[r2SCAN] amorphous indium gallium zinc oxide with an atomic ratio of In:Ga:Zn = 1:3:2, Ga atom (bonded to 4 O at 1.81 to 1.89 Å) (the higher in coupling of 2 such), defect-free, quenched sample 4 (remark: such values missed their lab check; a learned potential made the glass): C_Q(⁷¹Ga) = 19.3 MHz, quadrupolar asymmetry parameter η_Q = 0.80
[r2SCAN with semicore states] amorphous InGaZnO4, Ga atom (bonded to 4 O at 1.81 to 1.87 Å) (the lower in coupling of 2 such), defect-free, quenched sample 4 (remark: such values missed their lab check; a learned potential made the glass): C_Q(⁷¹Ga) = -13.0 MHz
[HSE06 on r2SCAN geometries] amorphous Ga-Zn oxide (Ga:Zn = 2:1), Ga atom (bonded to 4 O at 1.83 to 1.86 Å), defect-free, quenched sample 1 (remark: such values missed their lab check; a learned potential made the glass): C_Q(⁷¹Ga) = -9.9 MHz
[LAK on r2SCAN geometries] Ga₂O₃ in the amorphous phase, Ga atom (bonded to 5 O; 3.35 Å from the defect) at an O vacancy holding one H (charge -1; as H on metal; the missing O was bonded to 3 Ga; nearest metals Ga at 1.7 Å, Ga at 1.9 Å, Ga at 2.2 Å, Ga at 2.7 Å and Ga at 3.2 Å) (remark: such values missed their lab check; a learned potential made the glass; metals trap two of the electrons, and in HSE06 such forms are almost never as stable as charge +1): C_Q(⁷¹Ga) = 25.6 MHz
[HSE06 on r2SCAN geometries] amorphous In-Ga-Zn oxide (In:Ga:Zn = 2:1:1), Ga atom (bonded to 5 O; 3.19 Å from the defect) at interstitial H (charge -1; as H on metal; nearest metals In at 1.9 Å, In at 2.0 Å, Ga at 3.2 Å, Ga at 3.3 Å and In at 3.3 Å) (remark: such values missed their lab check; a learned potential made the glass; usually not the lowest form at this charge): C_Q(⁷¹Ga) = 9.3 MHz
[LAK on r2SCAN geometries] amorphous indium gallium zinc oxide with an atomic ratio of In:Ga:Zn = 4:2:3, Ga atom (bonded to 4 O; 3.08 Å from the defect) at interstitial H (charge +1; as a hydroxyl; nearest metals Zn at 2.3 Å, Zn at 2.4 Å, In at 2.7 Å, In at 2.8 Å and Ga at 2.9 Å) (remark: such values missed their lab check; a learned potential made the glass; the structure isn't a minimum in HSE06; includes a lasting rearrangement of the glass; the sign means little, as η is near 1): C_Q(⁷¹Ga) = -19.7 MHz
[HSE06 on r2SCAN geometries] amorphous indium gallium zinc oxide with an atomic ratio of In:Ga:Zn = 1:4:1, Ga atom (neighbours O at 1.93, 1.97, 1.98, 2.02 and 2.34 Å; H at 1.62 Å; nearest metal Ga at 2.83 Å; 1.62 Å from the defect) at interstitial H (charge -1; as H on metal; nearest metals Ga at 1.6 Å, Ga at 2.2 Å, Ga at 3.2 Å, Ga at 3.3 Å and In at 3.4 Å) (remark: such values missed their lab check; a learned potential made the glass; usually not the lowest form at this charge; includes a lasting rearrangement of the glass; the sign means little, as η is near 1): C_Q(⁷¹Ga) = 24.0 MHz, quadrupolar asymmetry parameter η_Q = 0.95
[r2SCAN] amorphous indium gallium zinc oxide with an atomic ratio of In:Ga:Zn = 2:2:1, Ga atom (bonded to 4 O at 1.79 to 1.88 Å), defect-free, quenched sample 4 (remark: such values missed their lab check; a learned potential made the glass; the sign means little, as η is near 1): C_Q(⁷¹Ga) = -16.7 MHz, quadrupolar asymmetry parameter η_Q = 0.97